Calculated properties

[r2SCAN] SrMoCoP2 [#119]: mean Bader effective charge Q_B of Sr = 1.44 e, mean Bader effective charge Q_B of Mo = 0.71 e, mean Bader effective charge Q_B of Co = 0.13 e, mean Bader effective charge Q_B of P = -1.14 e